Computed values

At the DFT (r2SCAN) level, Co$_{3}$Ag [P6$_{3}$/mmc] (remark: doubtful) shows a DOS within ~0.4 eV of E$_{F}$ of 0.830 states/eV per atom and a spin polarisation in the vicinity of the Fermi level of -66.28 %.
According to PET-OMat-S (machine-learned potential), PtRuNi$_{2}$Si$_{2}$Ge$_{2}$ [P1] (periodic 2/2 multilayer) has a mean atomic volume of 14 Å³ per atom.
According to PBE+D3(BJ), a sheet of Bi2SeTe2 (two layers, parallel, Te over Bi) has a calculated minimum direct energy gap of 0.698 eV.
According to DFT-PBEsol, YRhAs [I4$_{1}$md] has a formation energy of -1.1 eV atom⁻¹.